Calculated properties

We ran r²SCAN+rVV10 on zb-Zn0.67Mg0.33O:La with La on 4.17% of cation sites and compensating cation vacancies on 2.08% (zero stress, one Zn29Mg16La2O48 special quasirandom structure (SQS)) (remark: not checked against measurements) and found that its energy relative to the wurtzite phase is 39.6 meV per formula unit.
When rock-salt GaN doped with 8.33 at.% Fe (cation basis) (zero stress, one Ga44Fe4N48 special quasirandom structure (SQS)) is calculated with r²SCAN+rVV10 (remark: this method missed its lab check; an electronic state is unsure), the energy relative to the wurtzite phase is 823.8 meV per formula unit.
When AlN with dual cation substitution by Be (4.17%) and Ti (4.17%) in the layered-hexagonal (h-BN-type) phase, layers held planar (zero stress, one Al44Be2Ti2N48 special quasirandom structure (SQS)) is calculated with LDA (remark: not checked against measurements), the energy relative to the wurtzite phase is 155.8 meV per formula unit.
When (Be, Sn)-codoped AlN in the rocksalt structure (8.33% and 8.33% of cation sites, respectively) (zero stress, one Al40Be4Sn4N48 special quasirandom structure (SQS)) is calculated with PBEsol (remark: the same calculation in r2SCAN+rVV10 missed its lab check), the energy relative to the wurtzite phase is 285.8 meV per formula unit.
We ran PBEsol on ZnO with dual cation substitution by Li (8.33%) and Y (8.33%) in the layered-hexagonal (h-BN-type) phase, layers held planar (zero stress, one Zn40Li4Y4O48 special quasirandom structure (SQS)) (remark: not checked against measurements) and found that its energy relative to the wurtzite phase is 72.1 meV per formula unit.
When GaN with dual cation substitution by Ca (4.17%) and Ge (4.17%) in the layered-hexagonal (h-BN-type) phase, layers held planar (zero stress, one Ga44Ca2Ge2N48 special quasirandom structure (SQS)) is calculated with r²SCAN+rVV10 (remark: not checked against measurements), the energy relative to the wurtzite phase is 463.3 meV per formula unit.
We ran LDA on (Li, Ta)-codoped AlN in the rocksalt structure (16.7% and 16.7% of cation sites, respectively) (zero stress, one Al32Li8Ta8N48 special quasirandom structure (SQS)) (remark: the same calculation in r2SCAN+rVV10 missed its lab check) and found that its energy relative to the wurtzite phase is -98.4 meV per formula unit.
When Na-doped rocksalt ZnO with 4.17% cation substitution and charge-compensating vacancies on 2.08% of the oxygen sites (zero stress, one Zn46Na2O47 special quasirandom structure (SQS)) is calculated with HSE06 on r²SCAN+rVV10 geometries (remark: the same calculation in r2SCAN+rVV10 missed its lab check), the energy relative to the wurtzite phase is 221.7 meV per formula unit.
We ran HSE06 on r²SCAN+rVV10 geometries on layered hexagonal (held flat) AlN with Be on 8.33% of the cation sites and Zr on 8.33% of the cation sites (stress-free, one quasi-random Al40Be4Zr4N48 cell) (remark: not checked against measurements) and found that its energy relative to the wurtzite phase is 173.8 meV per formula unit.
We ran LDA on zb-AlN with 8.33% As on the anion sublattice (supercell of Al48N44As4, σij = 0 for all components) (remark: not checked against measurements) and found that its energy relative to the wurtzite phase is 40.4 meV per formula unit.
We ran r²SCAN+rVV10 on rock salt GaN with Ca on 25% of the cation sites and Sn on 25% of the cation sites (stress-free, one quasi-random Ga24Ca12Sn12N48 cell) (remark: this method missed its lab check) and found that its energy relative to the wurtzite phase is 242.8 meV per formula unit.
We ran HSE06 on r²SCAN+rVV10 geometries on (Si, C)-codoped rock-salt Al0.67Sc0.33N with 4.17% of the cations replaced by Si and 4.17% of the anions by C (zero stress, one Al30Sc16Si2C2N46 special quasirandom structure (SQS)) (remark: the same calculation in r2SCAN+rVV10 missed its lab check) and found that its energy relative to the wurtzite phase is 164.3 meV per formula unit.
When (Ca, Sn)-codoped AlN in the rocksalt structure (4.17% and 4.17% of cation sites, respectively) (zero stress, one Al44Ca2Sn2N48 special quasirandom structure (SQS)) is calculated with HSE06 on r²SCAN+rVV10 geometries (remark: the same calculation in r2SCAN+rVV10 missed its lab check), the energy relative to the wurtzite phase is 338.3 meV per formula unit.
When cubic zinc-blende Al0.75Sc0.25N with 2.08% of the cations substituted by Mg and 2.08% by Hf (zero stress, one Al34Sc12HfMgN48 special quasirandom structure (SQS)) is calculated with PBEsol (remark: not checked against measurements), the energy relative to the wurtzite phase is 102.9 meV per formula unit.
We ran HSE06 on r²SCAN+rVV10 geometries on rock salt AlN with C on 2.08% of the anion sites and O on 2.08% of the anion sites (supercell of Al48CN46O, σij = 0 for all components) (remark: the same calculation in r2SCAN+rVV10 missed its lab check) and found that its energy relative to the wurtzite phase is 286.9 meV per formula unit.
We ran r²SCAN on cubic zinc-blende AlN with 16.7% of the cations substituted by B and 16.7% by Lu (zero stress, one Al32B8Lu8N48 special quasirandom structure (SQS)) (remark: not checked against measurements) and found that its energy relative to the wurtzite phase is 58.2 meV per formula unit.
We ran r²SCAN on GaN with dual cation substitution by Li (12.5%) and P (12.5%) in the layered-hexagonal (h-BN-type) phase, layers held planar (zero stress, one Ga36Li6P6N48 special quasirandom structure (SQS)) (remark: not checked against measurements) and found that its energy relative to the wurtzite phase is 361.4 meV per formula unit.
We ran HSE06 on r²SCAN+rVV10 geometries on GaN with dual cation substitution by Sr (8.33%) and Ge (8.33%) in the layered-hexagonal (h-BN-type) phase, layers held planar (zero stress, one Ga40Sr4Ge4N48 special quasirandom structure (SQS)) (remark: not checked against measurements) and found that its energy relative to the wurtzite phase is 461.4 meV per formula unit.
We ran LDA on zinc blende ZnO with La on 12.5% of the cation sites and compensating vacancies on 6.25% of the cation sites (stress-free, one quasi-random Zn39La6O48 cell) (remark: not checked against measurements) and found that its energy relative to the wurtzite phase is 17.2 meV per formula unit.
We ran r²SCAN+rVV10 on Zn0.67Mg0.33O:Ga with compensating cation vacancies, layered hexagonal with the layers fixed flat, cation-site fractions 8.33% Ga and 4.17% vacant (zero stress, one Zn26Mg16Ga4O48 special quasirandom structure (SQS)) (remark: not checked against measurements) and found that its energy relative to the wurtzite phase is 4.5 meV per formula unit.
When (Li, Si)-codoped GaN in the rocksalt structure (2.08% and 4.17% of cation sites, respectively) (zero stress, one Ga45Si2LiN48 special quasirandom structure (SQS)) is calculated with PBEsol (remark: the same calculation in r2SCAN+rVV10 missed its lab check), the energy relative to the wurtzite phase is 811.4 meV per formula unit.
When (Mg, Zr)-codoped Al0.75Sc0.25N in the rocksalt structure (2.08% and 2.08% of cation sites, respectively) (zero stress, one Al34Sc12ZrMgN48 special quasirandom structure (SQS)) is calculated with LDA (remark: the same calculation in r2SCAN+rVV10 missed its lab check), the energy relative to the wurtzite phase is 46.7 meV per formula unit.
We ran PBEsol on cubic zinc-blende Al0.67Sc0.33N with 8.33% of the cations substituted by Mg and 8.33% by Si (zero stress, one Al24Sc16Si4Mg4N48 special quasirandom structure (SQS)) (remark: not checked against measurements) and found that its energy relative to the wurtzite phase is 84.2 meV per formula unit.
When Al0.75Sc0.25N with dual cation substitution by Zn (8.33%) and Zr (8.33%) in the layered-hexagonal (h-BN-type) phase, layers held planar (zero stress, one Al28Sc12Zr4Zn4N48 special quasirandom structure (SQS)) is calculated with r²SCAN (remark: not checked against measurements), the energy relative to the wurtzite phase is 89.7 meV per formula unit.
We ran HSE06 on r²SCAN+rVV10 geometries on cubic zinc-blende GaN with 37.5% of the cations substituted by Mg and 12.5% by W (zero stress, one Ga24Mg18W6N48 special quasirandom structure (SQS)) (remark: not checked against measurements) and found that its energy relative to the wurtzite phase is -27.6 meV per formula unit.
When GaN with dual cation substitution by Li (16.7%) and Nb (16.7%) in the layered-hexagonal (h-BN-type) phase, layers held planar (zero stress, one Ga32Li8Nb8N48 special quasirandom structure (SQS)) is calculated with LDA (remark: not checked against measurements; a structure wasn't relaxed in its final electronic state; a structure has almost no gap, so the k-mesh may be too coarse), the energy relative to the wurtzite phase is 149.1 meV per formula unit.
We ran PBEsol on zinc blende ZnS doped with 50% Cd on the cation sites (zero stress, one Zn24Cd24S48 special quasirandom structure (SQS)) (remark: not checked against measurements) and found that its energy relative to the wurtzite phase is -3.9 meV per formula unit.
We ran PBEsol on rock salt AlN with P on 2.08% of the anion sites (supercell of Al48PN47, σij = 0 for all components) (remark: the same calculation in r2SCAN+rVV10 missed its lab check) and found that its energy relative to the wurtzite phase is 253.4 meV per formula unit.
We ran r²SCAN on zinc blende BeO doped with 8.33% Mg on the cation sites (zero stress, one Be44Mg4O48 special quasirandom structure (SQS)) (remark: not checked against measurements) and found that its energy relative to the wurtzite phase is 22.5 meV per formula unit.
We ran r²SCAN on AlN with dual cation substitution by B (8.33%) and La (8.33%) in the layered-hexagonal (h-BN-type) phase, layers held planar (zero stress, one Al40B4La4N48 special quasirandom structure (SQS)) (remark: not checked against measurements) and found that its energy relative to the wurtzite phase is 304.9 meV per formula unit.
When cubic zinc-blende GaN with 4.17% of the cations substituted by Li and 8.33% by Ti (zero stress, one Ga42Ti4Li2N48 special quasirandom structure (SQS)) is calculated with r²SCAN (remark: not checked against measurements), the energy relative to the wurtzite phase is 43.6 meV per formula unit.
When layered hexagonal ZnS doped with 41.7 cat% Cd, held flat (zero stress, one Zn28Cd20S48 special quasirandom structure (SQS)) is calculated with PBEsol (remark: not checked against measurements), the energy relative to the wurtzite phase is 272.9 meV per formula unit.